Task: estimate the rev-vdW-DF2 result for trigonal Re1 S4 Ti1 (space group P-3m1).
Answer: V/N 18.4 Å³/atom

Q: What does HSE06 give for monoclinic Cd2 Hg1 Mg3 Te6 (space group Cm) (-3% uniaxial strain along [100])?
A: The V/N is 34.2 Å³/atom.

Task: estimate the DD-r2SCANH result for triclinic AsSI (arsenic sulfoiodide) (space group P-1).
Answer: theoretical electronic band gap 2.08 eV

Task: estimate the r²SCAN result for monoclinic Ge1 S4 Sc2 (space group C2/m) (remark: doubtful).
Answer: electron effective mass 0.71 m₀

Task: estimate the N12 result for tetragonal Co5 Fe7 Mn1 Ni1 (space group P4mm).
Answer: density of states within about 0.4 eV of the Fermi energy 1.153 states/eV per atom, spin polarization around the Fermi energy -48.97 % and maximum local spin moment 2.632 μB

Q: What does HSE06 give for trigonal ordered HgPb2Se0.5Te2.5 (space group P3m1)?
A: The theoretical electronic band gap is 0.56 eV.

Q: What does r2SCAN+D3(BJ) give for BaAgNaSe2 (space group Cmme) (remark: doubtful: it includes the strain energy of another functional's geometry)?
A: The formation energy per atom is -1.23 eV atom⁻¹.

Task: estimate the MACE-MPA-0 (machine-learned potential) result for tetragonal Pb4 S3 Se2 Sn1 (space group I4/mmm) (+3.6% biaxial strain in the (110) plane).
Answer: energy relative to the unstrained structure 21.60 meV atom⁻¹ and average in-plane stress (tensile positive) 2.875 GPa

Q: What does r²SCAN give for monoclinic Fe3 Ni7 (space group C2/m) (+1.5% biaxial strain in the (001) plane)?
A: The theoretical electronic band gap is 0.00 eV.

Task: estimate the PBEsol result for tetragonal C1 Mn2 Ni1 Zn1 (space group P4/mmm).
Answer: V/N 10.8 Å³/atom

Q: What does r²SCAN give for cubic B1 Mg2 Pd6 (space group Fm-3m)?
A: The unit-cell parameter a is 8.060 angstrom, the ρ is 8.853 g cm⁻³, the mean NN distance is 2.241 angstrom, the shortest Mg–neighbor distance in the first coordination shell is 2.850 angstrom and the maximum distance from Mg to its first-shell neighbors is 2.850 angstrom.

Q: What does PET-MAD-S 1.6 (machine-learned potential) give for orthorhombic ordered Mg0.25Cd0.25Zn0.25Hg0.25Te (space group Pmm2) (-1% uniaxial strain along [010])?
A: The energy relative to the unstrained structure is 0.467 meV atom⁻¹ and the longitudinal stress in uniaxial tension (+) or compression (−) is -0.450 GPa.

Task: estimate the r²SCAN result for Mn4Rh4Ir3PtSi4 (space group P-43m).
Answer: magnetization M 1.26 μ_B/atom

Task: estimate the HSE06 result for rhombohedral Ca1 Cl6 Li2 Pb1 (space group R3).
Answer: formation energy per atom -1.88 eV atom⁻¹

Task: estimate the PBEsol result for orthorhombic ordered In0.75Ga0.25As0.5Sb0.5 (space group Pmm2) (+3% biaxial strain in the (001) plane, other dimensions held).
Answer: energy relative to the unstrained structure 17.27 meV atom⁻¹ and average in-plane stress (tensile positive) 2.921 GPa

Task: estimate the MACE-MPA-0 (machine-learned potential) result for trigonal Ba1 O8 S2 Zn1 (space group P-3).
Answer: bulk modulus B 39 GPa